YSc$_3$Al$_2$N$_6$ [C2], +2% (001) biaxial strain by GGA-PBE -> longest distance from N to its first shell of neighbours 2.370 Å, strain normal to the (001) plane -0.810 %
Ti$_2$N$_2$O [Cmc2$_1$], -3% (100) biaxial strain by r²SCAN -> longest distance from N to its first shell of neighbours 1.912 Å
Sc$_5$InN$_6$ [P2/m], +0.8% (001) biaxial strain by GGA-PBEsol -> longest distance from N to its first shell of neighbours 2.331 Å, strain normal to the (001) plane -0.383 %
In$_2$Ga$_2$N$_3$As [Pm], under uniaxial strain of -1.5% in the [100] direction by GGA-PBE -> longest distance from N to its first shell of neighbours 2.247 Å
HfZr$_2$N$_3$ [Cm], under uniaxial strain of +1.2% in the [001] direction by r²SCAN -> longest distance from N to its first shell of neighbours 2.335 Å, mean transverse strain -0.325 %
In$_2$GaAl$_3$N$_6$ [Cm], -0.75% (001) biaxial strain by GGA-PBEsol -> longest distance from N to its first shell of neighbours 2.159 Å, strain normal to the (001) plane 0.634 %
ordered W$_{0.5}$Mo$_{0.5}$N [Imm2], under uniaxial strain of -0.5% in the [010] direction by GGA-PBEsol -> longest distance from N to its first shell of neighbours 2.175 Å, mean transverse strain 0.142 %
SiGe$_2$N$_4$ [P2$_1$/m], pressurized to 12 GPa by GGA-PBEsol -> longest distance from N to its first shell of neighbours 1.826 Å, change in volume -5.157 %
Ga$_2$AlN$_3$ [Immm], under uniaxial strain of -2% in the [100] direction by GGA-PBEsol -> longest distance from N to its first shell of neighbours 2.105 Å, mean transverse strain 0.418 %
CeNO$_4$ [Cmcm], under uniaxial strain of -1.5% in the [100] direction by GGA-PBE -> longest distance from N to its first shell of neighbours 1.298 Å, mean transverse strain 0.341 %
TiTa$_2$Nb$_2$N$_5$ [C2/m], -1% (001) biaxial strain by GGA-PBE -> longest distance from N to its first shell of neighbours 2.301 Å, strain normal to the (001) plane 0.776 %
GeSiN$_2$O [Cm], under uniaxial strain of +1.5% in the [100] direction by GGA-PBEsol -> longest distance from N to its first shell of neighbours 1.848 Å
Al$_2$AsN [Cm], +0.5% (010) biaxial strain by r²SCAN -> longest distance from N to its first shell of neighbours 2.066 Å, strain normal to the (010) plane -0.311 %
Ta3Nb5N8 [Pm], at 16 GPa by GGA-PBEsol -> longest distance from N to its first shell of neighbours 2.181 Å, change in volume -4.101 %
Sc4InGaN6 [C2/m], -3% biaxial strain in the (001) plane by GGA-PBE -> longest distance from N to its first shell of neighbours 2.389 Å, strain normal to the (001) plane 2.849 %
Si5GeN8 [Pm], +3% biaxial strain in the (001) plane by GGA-PBE -> longest distance from N to its first shell of neighbours 1.868 Å, strain normal to the (001) plane -2.155 %